1. gaseous [FeBr2]2: ωB97M-V//PBE0-D3(BJ) (remark: spin-contaminated; a ground state's spin is unsure) energy of the nonet relative to the singlet 7.8 kJ/mol